[hybrid DFT (HSE06)] 4H-SiC slab with SiO₂-covered polar surfaces, C atom (bonded to 1 N at 1.53 Å and 3 Si at 1.95 to 1.98 Å; bonded to the added N; 1.4 Å into the 4H-SiC from the interface at the Si face (0001) of 4H-SiC) at a Si dangling bond (backed by three C) with N in place of the Si (charge +1; spin moment 1 μB; 1.2 Å into the 4H-SiC from the interface at the Si face (0001) of 4H-SiC) in a stack (remark: one small model of the interface): intrinsic-atomic-orbital (IAO) charge of C (ground state) = -0.65 e